Computed values

CdO (P63mc) / r2SCAN + spin-orbit coupling / valence-band spin splitting 0.00 meV / valence-band spin-splitting constant 0.45 eV Å / conduction-band spin splitting 0.00 meV / linear spin-splitting coefficient of the conduction band 0.26 eV Å
Mg₃Zr₂In₃ (Pmmm) / r2SCAN meta-GGA / Bader volume averaged over Mg sites 7.9 Å³ / Bader volume averaged over Zr sites 25.1 Å³ / Bader volume averaged over In sites 32.5 Å³